Computed values

compound & system & theory & remark & result \\
\hline
rocksalt-structured Al₀.₆₇Sc₀.₃₃N with substitutional Hf (6.25% of cation sites) and charge-compensating cation vacancies (2.08% of cation sites) & stress-free, one quasi-random Al28Sc16Hf3N48 cell & r2SCAN & not checked against measurements & a lattice parameter 4.262 Å \\
gaseous HfCp2F2 & name: bis(cyclopentadienyl)difluorohafnium & ωB97M-V without VV10//ωB97X-D3(BJ) & not checked against measurements & static electronic polarizability (αxx + αyy + αzz)/3 20.1 Å³ \\
4H-carborundum & substitutional Gd on the Si site (Gd_Si), 4H polytype, quasi-cubic (k) Si site, charge -1, no free-carrier scattering, 1e20 defects/cm³, averaged over directions & PBEsol (partly with r²SCAN force constants) + T-matrix and Boltzmann transport & the same calculation in r2SCAN missed its lab check on dopants that give free carriers; the defect's scattering is probably a little low; from a small supercell, whose images affect the defect strongly & 200 K lattice thermal conductivity 164 W m-1 K-1; 400 K lattice thermal conductivity 102 W m-1 K-1; 600 K lattice thermal conductivity 76.6 W m-1 K-1 \\
NbOI2-type monolayer of NbOI2 in its polar form & doped by two symmetric gates, carriers at 300 K, atoms held fixed & r²SCAN+rVV10 & not checked against measurements; rough if the carriers fill a light pocket & Fermi level (VBM set to zero) when doped with 10×10¹³ holes per square centimetre -40 meV; Fermi level (VBM set to zero) when doped with 3×10¹³ holes per square centimetre 3 meV; Fermi level (VBM set to zero) when doped with 1×10¹³ holes per square centimetre 36 meV; Fermi level relative to the conduction band minimum at an electron density of 1×10¹³ cm⁻² 7 meV; Fermi level relative to the conduction band minimum at an electron density of 3×10¹³ cm⁻² 56 meV \\
SiO2 on Si(110) & O atom (bonded to 2 Si at 1.62 Å with an angle of 121°; 5.1 Å into the amorphous SiO2 from the interface) in a stack & PBEsol ΔSCF on HSE06 geometries & atoms' shifts narrowly missed their lab check; one small model of the interface & O 1s core-level shift with respect to the mean binding energy in the a-SiO₂ interior -0.08 eV; O 1s BE shift due to initial-state effects, relative to the average BE inside the a-SiO₂ layer -0.08 eV; final-state term of ΔEB(O 1s) relative to the mean line inside the a-SiO₂ 0.00 eV \\
Ru (0001), bare & reaction MoCl5 → MoCl4* + Cl* at a full inhibitor layer of butylphosphonic acid (bound by BuPO3H2 → PC4H10O3* + ½ H2; 5.7 per nm²), 1.57 nm² cell & optB88-vdW//r²SCAN+rVV10 & not checked against measurements; from a constrained structure, not a true saddle; the adsorbed precursor is ionized, so this holds only at about one per cell; the inhibitors move aside, over an unknown barrier; the reference layer relaxed to a lower form & energy barrier with respect to the adsorbed state 5.97 eV \\
amorphous Al2O3 with 7.2 OH per nm² & reaction O-H* + Mo(NMe2)4 → O-Mo(NMe2)3* + HNMe2 (Mo(NMe2)4 = tetrakis(dimethylamido)molybdenum), 1.11 nm² cell, gas at 10 Pa & transition-state theory on ωB97M-V//r²SCAN+rVV10 & r2SCAN+rVV10 missed its lab check on sticking probabilities; a lower path may exist; a lower, reacted state exists; a structure isn't fully relaxed; one patch of a glass that a learned potential made; the slab has a lower form & Arrhenius activation energy of the surface reaction starting from the adsorbed state at 250 °C 0.34 eV; log10(k/s⁻¹) from the adsorbed state at 250 °C 9.4; log10 kr (reverse reaction, kr in s⁻¹) at 250 °C 10.2; log10 of the fraction of impinging molecules that react at 250 °C 0.0 \\
the first transition state in the aqueous cleavage of the Ge-Ge bond of Ge(GeH3)(OH)2-GeH3 (a cluster model of germanium) by water (helped by ethylenediamine) & 3 further explicit waters, etchant at 1 mol/L, associative path; at this point: Ge-O forms and H transfer & ωB97M-V/SMD//B3LYP-D4 & - & Ge–Ge(leaving group) Wiberg bond index 0.93; IAO charge on the central Ge atom 0.90 e; IAO charge q(Ge) of the leaving atom 0.26 e; Wiberg bond order (WBO) of the forming germanium–oxygen bond 0.32 \\